At the HSE06 hybrid DFT level, the tetragonal CaAuZn3 (100) surface [I4mm] (slab thickness = 6.1 Å) (remark: doubtful) shows a work function of 3.4 eV.